[LC-ωPBE-D3(BJ)/SMD//B3LYP-D4 with no outer waters] the aqueous conversion of [TiF(OH)3(H2O)2]⁻ (distorted octahedral, doublet) to [TiF(OH)3(H2O)]⁻ (trigonal bipyramidal, doublet), balanced by liquid water (remark: not checked against measurements): Gibbs energy change under standard-state conditions at 25 °C = -4.0 kJ/mol
[transition-state theory on rev-vdW-DF2//r2SCAN+rVV10] pristine GaAs(001) c(4×4)β, reaction GeH4(g) → GeH3* + H* (dissociative adsorption) at the two atoms of one dimer (bare As and bare As), central dimer of the block, 1.28 nm² surface cell (remark: r2SCAN+rVV10 missed its lab check on barriers): log rate (base 10, s⁻¹ per free site) with the gas at 1 Torr as the initial state, at 400 °C = -7.2, log rate (base 10, s⁻¹ per free site) with the gas at 1 Torr as the initial state, at 550 °C = -5.3, log rate (base 10, s⁻¹ per free site) with the gas at 1 Torr as the initial state, at 700 °C = -3.9, log₁₀ of the first-order rate constant for reaction from the adsorbed state, in s⁻¹, at 400 °C = 0.5
[harmonic transition-state theory on RPBE//rev-vdW-DF2] Si3H8* → SiH3SiH2SiH2* + H*, Ni/Si-terminated NiSi(111), 1.9 Me-amd nm⁻² precoverage, 1.54 nm² cell, Me-amd: N,N'-dimethylacetamidinate (remark: the layer rearranges into a higher form than its reference, and a lower one may exist; the search may have missed a lower arrangement of the layer; the saddle is mainly another motion than the bond's breaking; may be too fast, as any rise to the separated fragments isn't counted; a reactant or product has no intact minimum): log10 of the reactive sticking coefficient at 300 °C, neglecting site blocking by the layer = -10.8
[rev-vdW-DF2//r2SCAN+rVV10] initially bare Ta(110), after adsorbing 26.1 O per nm², removal of one surface atom as TaO(g), 0.92 nm² cell (remark: not checked against measurements; a rebuilt layer, which a real surface needn't reach; an upper bound): energy cost of removal at the easiest site found, with any ligands abstracted from the surface = 7.37 eV
[rev-vdW-DF2] bare Co(0001), ordered monolayer of the phosphonic acid C12H27O3P (R-PO(OH)2 → RPO3H* + ½ H2, R = dodecyl), 4.76 molecules per nm², 1 per cell (remark: this kind of calculation missed its lab check): monolayer thickness (top atom of the uncoated surface to top atom of the molecules, excluding H) = 17.4 Å
[HSE06 on r2SCAN geometries] amorphous ternary oxide containing indium and gallium in a mole ratio of 1 to 1, O atom (bonded to 2 In and 1 Ga; 3.93 Å from the defect) at interstitial H (charge -1; as H on metal; nearest metals In at 1.8 Å, Ga at 2.9 Å, Ga at 3.0 Å, Ga at 3.2 Å and Ga at 3.3 Å) (remark: such values missed their lab check; a learned potential made the glass; usually not the lowest form at this charge): ¹⁷O QCC (C_Q) = 2.76 MHz
[LAK on r2SCAN geometries] amorphous ternary oxide containing indium and gallium in a mole ratio of 2 to 1, Ga atom (bonded to 4 O; 2.44 Å from the defect) at an O vacancy (charge +2; the missing O was bonded to 2 In and 1 Ga; nearest metals In at 2.0 Å, In at 2.1 Å, Ga at 2.4 Å, In at 2.9 Å and Ga at 3.4 Å) (remark: such values missed their lab check; a learned potential made the glass; includes a lasting rearrangement of the glass): ⁷¹Ga quadrupolar coupling constant C_Q = 17.4 MHz
[LAK on r2SCAN geometries] amorphous mixed oxide of indium, gallium and zinc in the atomic proportions 1:4:1, Ga atom (bonded to 4 O at 1.82 to 1.87 Å) (the lower in coupling of 2 such), sample 8, generated by quenching, no defect introduced (remark: such values missed their lab check; a learned potential made the glass): ⁷¹Ga quadrupolar coupling constant C_Q = -4.8 MHz
[RPBE on r2SCAN geometries] p(2×2) asymmetric-dimer model of clean Si(100), one impact of a neutral 25 eV Ar atom, incident at 30° from the normal, on a line that passes 0.69 Å from Si at the top and 1.27 Å from Si 1.4 Å below the top, slab at 0 K (remark: not checked against measurements; not converged with the k-mesh; one trajectory, not a mean): E_final − E_initial (relaxed slab + outgoing species at rest vs. untouched slab + free projectile) = 3.05 eV
[r2SCAN + T-matrix] cubic MgO (space group Fm-3m), substitutional phosphorus on the oxygen site, in the q = -1 charge state (remark: not checked against measurements; the defect's scattering is probably a little low; a charged defect's resonance can depend on the cell's size): f_res,min from the phonon scattering phase shifts, sharp or broad resonance = 6.0 THz
[ωB97M-V/SMD//B3LYP-D4] the aqueous cleavage of the Si-Si bond of SiH3-SiH3 (a cluster model of silicon) by HF2⁻, 6 further explicit waters, etchant at 1 mol/L, direct path with no adduct (remark: this method missed its lab check): Gibbs free energy barrier at 25 °C (largest rise from the reactants or any preceding minimum) = 103.9 kJ/mol, base-10 logarithm of the per-bond Eyring rate in s⁻¹ at 25 °C and an etchant concentration of 1 mol L⁻¹ = -5.4, per-bond log_10(k_TST/L mol⁻¹ s⁻¹) at 25 °C in the dilute limit = -5.4
[ωB97M-V/SMD//B3LYP-D4] hydrolysis of the Ge–O bond of Ge(OH)3-OSiH3 (a cluster model of SiGe oxide) in aqueous solution, no extra explicit H2O, [etchant] = 1 M, direct route, no adduct (remark: this method missed its lab check; the change with temperature is unreliable): Gibbs free energy barrier at 80 °C (largest rise from the reactants or any preceding minimum) = 112.9 kJ/mol, log₁₀(k_TST/s⁻¹) per bond (pure H₂O, 80 °C) = -3.8, Gibbs free energy barrier at 160 °C (largest rise from the reactants or any preceding minimum) = 121.9 kJ/mol, log₁₀(k_TST/s⁻¹) per bond (pure H₂O, 160 °C) = -1.7
[HSE06 ΔSCF on r2SCAN geometries] amorphous mixed oxide of indium, gallium and zinc in the atomic proportions 1:1:2, O atom (of those within 4 Å) whose 1s level changes most at an O vacancy (charge +2) (remark: not checked against measurements; a learned potential made the glass; some sites aren't minima in HSE06; most sites include a lasting rearrangement of the glass): 1σ spread of the O 1s core-level binding-energy shift over 35 sites = 0.49 eV
[rev-vdW-DF2] Ir(100) with adsorbed CF3CHO: adsorbate C–F bond length = 1.35 Å
[r2SCAN-D4//ωB97X-D3(BJ)] gas-phase protolysis SiCl(CH3)3 + CH3C(O)OH → Si(CH3)3(OC(CH3)(O)) + HCl (remark: the same calculation in ωB97M-V missed its lab check on activation energies): singlet TS enthalpy relative to isolated reactants (T = 298 K) = 80.7 kJ/mol
[DD-PBE0] interstitial H in amorphous In-Hf-Zn oxide (In:Hf:Zn = 3:1:2) (remark: a learned potential made the glass; not checked against measurements): width (standard deviation) of the distribution of (+1/-1) transition levels over sites (charge -1 limited to the hydride form) = 0.19 eV